First-principles data

## second configuration of the Cu Σ17(530) GB
r²SCAN (CP2K, on a learned potential's structure, transmission mesh ang: 130) results
area-specific resistance: 0.207 fΩ m²

## oxygen adsorbed on a single atomic layer of aluminum over silver on gold (111)
r²SCAN (our DFT code, four layers) results
adsorption energy of atomic oxygen at 1/4 monolayer coverage: -4.50 eV

## Sn-doped a-Mo₀.₃₃Si₀.₆₇/Si contact (sample 2, dopant on Si site 1 in plane 3, with 4 Si neighbors)
HSE06 with spin–orbit coupling results
segregation energy with respect to a bulk site: 0.17 eV
shift in the Schottky barrier for electrons: -0.027 eV

## Ga replacing Ge in layer 1 at an amorphous Ti₀.₅₀(Si,Ge)0.50 contact to Si₀.₅Ge₀.₅ (sample 9, site 4, nearest neighbours: 3 Ti, 2 Ge, 1 Si)
HSE06 with spin–orbit coupling results
segregation energy with respect to a bulk site: -0.78 eV
shift in the Schottky barrier for electrons: 0.161 eV